| formula | case | method | remark | ¹⁷O NMR quadrupolar coupling parameter C_Q [MHz] |
|---|---|---|---|---|
| amorphous oxide of In and Zn in the atomic ratio 1:1 | O atom (bonded to 1 In and 2 Zn at 1.91 to 2.11 Å), defect-free, quenched sample 5 | r2SCAN with semicore states | such values missed their lab check; a learned potential made the glass | 4.41 |